DFT results

rev-vdW-DF2//r2SCAN+rVV10 predicts that the reaction O-Al(NMe2)2* + H2O → O-Al(NMe2)(OH)* + HNMe2 (co-reactant's ligand exchange; following O-H* + Al(NMe2)3 → O-Al(NMe2)2* + HNMe2; the grafted Al is bonded to one O and one OH of the surface) on α-cristobalite SiO2(101) with 4.9 single silanols per nm² (1.63 nm² cell) (remark: not checked against measurements; includes a rearrangement after desorption; other bonds change too) has a desorption energy of the gaseous product of -0.48 eV. rev-vdW-DF2//r2SCAN+rVV10 gives the etch step *TiI3 + *I → TiI4(g) (the Ti is an adatom, and takes I from the terrace) on Ti(0001) with a terrace I density of 3.4 per nm² (1.19 nm² cell) (remark: not checked against measurements; its electronic state is in doubt; other bonds change too; r2SCAN+rVV10's magnetism here may be an artefact; the reference surface isn't in its lowest form) a desorption energy of the gaseous product of 6.39 eV. r2SCAN+rVV10 gives the etch step *RuO3 + *Cl → RuO3Cl(g) (the Ru is an adatom, and takes Cl from the terrace) on Ru(10-10) with a terrace Cl density of 1.1 per nm² (0.92 nm² cell) (remark: not checked against measurements; its electronic state is in doubt; r2SCAN+rVV10's magnetism here may be an artefact; the open-shell product is less sure) a desorption energy of the gaseous product of 8.21 eV. HSE06-D3(BJ)//r2SCAN+rVV10 predicts that the etch step (*C)3Si• + HF(g) → (*C)3SiF + H(g) (the dangling bond taking F from HF) on H-terminated 4H-SiC(0001) (one H per surface Si atom) (0.98 nm² cell) (remark: not checked against measurements; includes a rearrangement after desorption; on the hexagonally stacked one of this polytype's two terraces) has a desorption energy of the gaseous product of -0.19 eV.